Computed values

When near-interface oxygen vacancy in a-Al<sub>2</sub>O<sub>3</sub>/a-SiO<sub>2</sub> (layer: amorphous Al<sub>2</sub>O<sub>3</sub>, distance from interface 1: 5.2 Å, bonded atoms: 4 Al) is calculated with hybrid DFT (HSE06) (remark: one site in one model), the net spin moment of the cell at charge -2 is 0.00 μB and the shortest distance between Al atoms on opposite sides of the vacancy, charge state -2 is 2.82 Å.